[DFT-PBEsol] Sc3TiCu4 [P4/mmm]: formation energy = -0.2 eV/atom
[TM] ScFeO3 [Amm2] (remark: not the ground state): formation energy = -2.4 eV/atom
[DFT (LDA)] monoclinic In6Sb3Te2Se [C2/m] (remark: doubtful: it includes the strain energy of another functional's geometry): formation energy = -0.2 eV/atom
[DFT-PBEsol] RuIr2Ag [P3m1]: formation energy = 0.2 eV/atom
[SevenNet-0 (machine-learned potential)] tetragonal YRu2Cu2C [P4/mmm]: formation energy = -0.1 eV/atom
[r2SCAN+rVV10] orthorhombic ordered ScSb0.2As0.8 [Immm]: formation energy = -1.5 eV/atom
[DFT (LDA)] cubic MgIr2In [Fm-3m]: formation energy = -0.3 eV/atom
[DFT-PBEsol] trigonal RbCdYBr6 [P312]: formation energy = -1.7 eV/atom
[DFT (r2SCAN)] rhombohedral BaHgS2 [R-3m]: formation energy = -1.3 eV/atom
[DFT (r2SCAN)] Ni8Al3C [P422]: formation energy = 0.0 eV/atom
[DFT (r2SCAN)] monoclinic ordered AgInS0.5Se1.5 [C2]: formation energy = -0.5 eV/atom
[TM] Pd3PtS4 [Fmmm]: formation energy = -0.3 eV/atom
[DFT-PBEsol] rhombohedral Pb7Si3 [R3m]: formation energy = 0.4 eV/atom
[DFT-PBEsol] tetragonal Al2AsBi [I-42d]: formation energy = -0.1 eV/atom
[DFT (r2SCAN)] tetragonal MgGa3 [P4/mmm]: formation energy = 0.0 eV/atom
[optB86b-vdW] tetragonal AlLaSn [P4/nmm]: formation energy = -0.5 eV/atom
[optB86b-vdW] cubic Rh3Ru [Pm-3m]: formation energy = 0.0 eV/atom
[hybrid DFT (HSE06)] trigonal In6N2PAs3 [P3m1] (remark: doubtful: it includes the strain energy of another functional's geometry): formation energy = 0.0 eV/atom
[r2SCAN+SOC] tetragonal ScAu2Sn [I4/mmm]: formation energy = -0.6 eV/atom
[DFT (r2SCAN)] cubic SrGa2O4 [Fd-3m]: formation energy = -2.2 eV/atom
[DFT-PBEsol] tetragonal Au2In [I4/mmm]: formation energy = -0.2 eV/atom
[r2SCAN+SOC] orthorhombic MgCdInBi [Pmmm]: formation energy = 0.0 eV/atom
[OFR2] Ti4HfC4 [I4/m]: formation energy = -1.0 eV/atom
[hybrid DFT (HSE06)] trigonal Nb2W2MoC5 [P3m1] (remark: doubtful: it includes the strain energy of another functional's geometry): formation energy = -0.2 eV/atom